Computed values

| compound | symmetry | system | method | remark | result |
|---|---|---|---|---|---|
| HfO₂ (hafnium oxide) | Pca2₁ | Mg–Si complex (Mg_Hf–Si_Hf), lowest formation energy configuration for each q | HSE06 hybrid DFT | the supercell may bias an open shell's anisotropy; its two charges lie on unlike sites or axes; it may have changed its form; not checked against measurements | transition level above the valence band top at +2% biaxial strain in the (001) plane (-2/-3) 4.918 eV |
| GaN (gallium nitride) | - | F in an interstitial position, lowest formation energy configuration for each q | HSE06 hybrid DFT | it may have changed its form; not checked against measurements | transition level above the valence band top at +2% biaxial strain in the (001) plane (+1/-1) 0.572 eV |
| AlN (aluminum nitride) | - | Zn–H complex (Zn_Al–Hᵢ), lowest formation energy configuration for each q | HSE06 hybrid DFT | a charge isn't stable at this strain; not checked against measurements | transition level above the valence band top at +2% biaxial strain in the (001) plane (+1/0) -0.074 eV |